Simulation summary

Calculations on MnGeF6 (P-1) with GGA-PBEsol (remark: doubtful) yield a direction-averaged hole mass mh (harmonic mean) of 3.740 m_e.

With r²SCAN, we obtain for CaPb3F8 (Pm-3m) (remark: doubtful) a direction-averaged hole mass mh (harmonic mean) of 2.458 m_e.

Calculations on Zn2CdBeO4 (R3m) with MGGAC yield a direction-averaged hole mass mh (harmonic mean) of 0.824 m_e.

With optB88-vdW, we obtain for HfAgCuMgTe4 (I-4) a direction-averaged hole mass mh (harmonic mean) of 0.871 m_e.